Simulation summary

V_O + H + F complex near the a-SiO<sub>2</sub>/a-InGaZnO<sub>4</sub> interface, 1.2 Å into the amorphous InGaZnO4 from interface 2 by HSE06 hybrid DFT (remark: one site in one model) -> net magnetic moment (spin only) in charge state 0 0.00 Bohr magnetons
β-Si<sub>3</sub>N<sub>4</sub>(0001) surface with 6.0 NH<sub>2</sub>/nm² and 6.0 NH/nm², reaction N-SiH2Cl* + N → N-SiHCl* + NH (hydrogen abstraction by a radical; following N-H* + SiH2Cl2 → N-SiH2Cl* + HCl; the grafted Si is bonded to one NH of the surface), 1.50 nm² cell by transition-state theory on RPBE//r2SCAN+rVV10 (remark: not checked against measurements) -> base-10 logarithm of the forward reaction rate (s⁻¹ per vacant site) for the gaseous reactant at 1 Torr and 100 °C 1.4, base-10 logarithm of the forward reaction rate (s⁻¹ per vacant site) for the gaseous reactant at 1 Torr and 200 °C 2.1, base-10 logarithm of the forward reaction rate (s⁻¹ per vacant site) for the gaseous reactant at 1 Torr and 300 °C 2.6, base-10 logarithm of the forward reaction rate (s⁻¹ per vacant site) for the gaseous reactant at 1 Torr and 400 °C 2.9
hydroxylated (0001) surface of wurtzite ZnO with 5.6 bridging OH groups per nm², surface Zn atom (bonded to 3 O, and to N of the adsorbate; 1.2 Å below the adsorbate-free surface's top heavy atom) beside the adsorbed product of the step O-SnMe(NMe2)2* + H2O → O-SnMe(NMe2)(OH)* + HNMe2 (earlier: SnMe(NMe2)3 binds at O-H and loses NMe2 as HNMe2), coverage 0.92 per nm² by PBEsol ΔSCF on r2SCAN+rVV10 geometries (remark: its lab check passed, but had no case like this; the slab has an unscreened polarization field; the slab's own field lowers the top's lines by roughly 0.2 eV against the substrate's; the product may have lower forms) -> ΔBE(Zn 2p3/2) vs. the substrate peak 0.20 eV
amorphous 1:1:4 indium-gallium-zinc oxide, In atom (with a share of the trapped electrons; neighbours O at 2.10, 2.17, 2.25 and 2.38 Å; nearest metal In at 2.81 Å; 2.42 Å from the defect) at an O vacancy holding one H (charge -1; as H on metal; the missing O was bonded to 1 In, 1 Ga and 2 Zn; nearest metals Ga at 1.9 Å, Zn at 2.1 Å, In at 2.4 Å, Zn at 2.6 Å and In at 3.3 Å) by HSE06 ΔSCF on r2SCAN geometries (remark: not checked against measurements; a learned potential made the glass; it may ionize in a larger cell; metals trap two of the electrons, and in HSE06 such forms are almost never as stable as charge +1; without the cell's charged background, about 0.2 eV higher per unit of positive charge) -> In 3d BE shift vs. mean In BE of the defect-free film -0.94 eV